Calculations on orthorhombic indium gallium aluminum nitride InGaAlN3 (Pmm2, No. 25) with PBEsol (remark: doubtful) yield an orientationally averaged electronic relative permittivity εr,∞ of 6.241, a direction-averaged lattice contribution to the thermal conductivity at 300 K of 61.19 W/(m·K), an isotopically pure lattice thermal conductivity κ_pure at 300 K, averaged over x, y and z of 62.61 W/(m·K) and a static refractive index n(0) averaged over directions of 2.498.

Calculations on tetragonal Li2ZnSiTe4 (I-42m, No. 121) with BLYP+D3(BJ)-ATM (remark: doubtful) yield an orientationally averaged electronic relative permittivity εr,∞ of 7.589 and a static refractive index n(0) averaged over directions of 2.755.

Calculations on cubic Na4Cl3Br (Pm-3m, No. 221) with AM05 yield an orientationally averaged electronic relative permittivity εr,∞ of 2.572, a static refractive index n(0) averaged over directions of 1.604 and a linear birefringence (e-ray index minus o-ray index) of 0.000.

Calculations on trigonal magnesium cadmium zinc oxide MgCdZnO3 (P-3m1, No. 164) with PBEsol (remark: doubtful) yield an orientationally averaged electronic relative permittivity εr,∞ of 5.086 and a static refractive index n(0) averaged over directions of 2.255.

Calculations on tetragonal cesium rubidium sulfide Cs3RbS2 (P-4m2, No. 115) (1 GPa) with LDA yield an orientationally averaged electronic relative permittivity εr,∞ of 3.655, a static refractive index n(0) averaged over directions of 1.912 and a linear birefringence (e-ray index minus o-ray index) of 0.000.

Calculations on tetragonal Zr2SiGeO8 (I-4m2, No. 119) with r2SCAN+D3(BJ)-ATM yield an orientationally averaged electronic relative permittivity εr,∞ of 4.012, a static refractive index n(0) averaged over directions of 2.003 and a linear birefringence (e-ray index minus o-ray index) of 0.069.

With PBEsol, we obtain for monoclinic scandium sulfide ScS2 (C2/m, No. 12) an orientationally averaged electronic relative permittivity εr,∞ of 9.463 and a static refractive index n(0) averaged over directions of 3.076.

Calculations on triclinic ZnGa2STe2Se (P1, No. 1) with r2SCAN yield an orientationally averaged electronic relative permittivity εr,∞ of 7.577 and a static refractive index n(0) averaged over directions of 2.753.